Computed values

gaseous ZnEtI⁺, doublet, cation of: ethyliodozinc; ωB97X-D3(BJ); zero-point energy: 1.711 eV
the reaction cyclo[C(C)CCHCHCHCH]* → CCHCHCHCHCC* on Ru(10-15); RPBE//rev-vdW-DF2 (remark: not checked against measurements); reaction energy (each species adsorbed separately): 0.01 eV
S_Co substitution at the Σ11 (113)[1-10] STGB in CaF2-type CoSi2, 2.13 solute atoms/nm²; r2SCAN + Landauer transport (remark: this method missed its lab check on pure metals' clean boundaries; may not be converged); specific resistance added to the clean boundary's: 0.66 fΩ m²; specific resistance: 2.64 fΩ m²; mean electron reflection probability: 67.9 %; Landauer conductance per area: 0.2572 ×10¹⁵ S/m²
C segregant at the Σ11 (113)[1-10] STGB in fcc Rh, A = 0.84 nm² per solute; r2SCAN (remark: not checked against measurements); free-surface segregation energy from an interstitial site in bulk Rh (negative if bound) (solute at its most stable site on either fracture surface): -1.13 eV